Calculated properties

HSE predicts that rhombohedral CaYSeS in R3m has a density of states within about 0.2 eV of the Fermi level of 0.305 states/eV per atom and a mean Fermi velocity of 6.926 10⁵ m/s.
r²SCAN gives tetragonal TiIrRhGa intermetallic in I-4m2 a lattice constant a of 4.090 Å, a lattice constant c of 6.777 Å, a density of 12.09 g/cm³ and a mean distance to the nearest neighbour of 2.656 Å.
GGA-PBEsol predicts that trigonal magnesium yttrium arsenide (Mg2YAs2) in P-3m1 has a calculated band gap of 0.0 eV.
DD-RSH-CAM predicts that orthorhombic elemental sulfur in C2221 has a calculated smallest direct gap of 3.536 eV.
r²SCAN predicts that rhombohedral Ba2PdCuAl6 intermetallic in R-3m has an energy of formation of -0.4 eV/atom.
r2SCAN-L gives Hf3GeO8 in P-43m a volume of 11 Å³/atom.
WC predicts that monoclinic Sr2MnMgO2Se2 in Cm has a net moment of 0.0 μB/atom.
r²SCAN predicts that tetragonal Ca4GeP in P4/mmm has a density of 2.570 g/cm³, a mean distance to the nearest neighbour of 3.018 Å, a lattice constant a of 4.945 Å, a lattice constant c of 6.973 Å and a mean distance from the Ca site to its 10 nearest neighbours of 3.306 Å.
HLE17 gives cubic TaAgCu2 intermetallic in Fm-3m a density of states within about 0.2 eV of the Fermi level of 0.348 states/eV per atom and a mean Fermi velocity of 4.242 10⁵ m/s.
optB88-vdW predicts that monoclinic PtSnSeS2 in C2/m has a volume of 26 Å³/atom.
HSE gives rhombohedral gold iridium sulfide (AuIrS2) in R-3m (ε_[0001] = +1%, uniaxial) a calculated smallest direct gap of 2.515 eV, an energy relative to the unstrained cell of 1.560 meV/atom and a uniaxial stress, positive in tension of 2.611 GPa.
GGA-PBEsol gives cubic Tl4As3Bi in P-43m a density of states within about 0.2 eV of the Fermi level of 0.147 states/eV per atom, a shear modulus (Hill average) of 13.38 GPa, a Young's modulus (Hill average) of 36.19 GPa, an elastic constant C11 of 53.40 GPa, an elastic constant C12 of 34.59 GPa and an elastic constant C44 of 16.95 GPa.
GGA-PBEsol predicts that FrK4Br5 in Immm has a shear modulus (Hill average) of 7.09 GPa, a Young's modulus (Hill average) of 18.23 GPa, a Poisson's ratio (Hill average) of 0.286, a longitudinal speed of sound in a polycrystal of 2.646 km/s and a transverse speed of sound in a polycrystal of 1.449 km/s.
r2SCAN+rVV10 gives monoclinic Cu2Ag5 intermetallic in C2/m an energy of formation of 0.1 eV/atom.
HSE gives tetragonal Na2CdSiSe4 in I-42m a calculated smallest direct gap of 3.033 eV.
HSE predicts that tetragonal strontium vanadium nickel arsenide (SrVNiAs2) in I-4m2 has a density of states within about 0.2 eV of the Fermi level of 0.182 states/eV per atom, a spin polarisation near the Fermi level of 35.66 % and a largest spin moment on one atom of 1.856 μB.